First-principles data

crystal & space group & theory & result \\
\hline
MgHf2Zr2 & Cmcm & r2SCAN & magnitude of e²qQ/h at the Hf site 768 MHz; Hf NQR frequency ν$_{NQR}$ (highest line) 156 MHz; EFG V$_{zz}$ (Zr) -2.51 ×10²¹ V/m²; η$_Q$(Zr) 0.48; magnitude of e²qQ/h at the Zr site 10.7 MHz; Zr NQR frequency ν$_{NQR}$ (highest line) 3.07 MHz \\
BiNaK$_2$Br$_6$ & #14 & r²SCAN+rVV10 & magnitude of e²qQ/h at the Na site 0.488 MHz; Na NQR frequency ν$_{NQR}$ (highest line) 0.261 MHz; EFG V$_{zz}$ (Bi) 2.95 ×10²¹ V/m²; η$_Q$(Bi) 0.69; magnitude of e²qQ/h at the Bi site 30.1 MHz; Bi NQR frequency ν$_{NQR}$ (highest line) 4.83 MHz \\
La2Ir3CuGa4 & P-4m2 & r2SCAN & magnitude of e²qQ/h at the Cu site 23.7 MHz; Cu NQR frequency ν$_{NQR}$ (highest line) 11.8 MHz \\
Hf3SbS8 & R-3m & r²SCAN+rVV10 & magnitude of e²qQ/h at the Sb site 46.1 MHz; Sb NQR frequency ν$_{NQR}$ (highest line) 13.8 MHz \\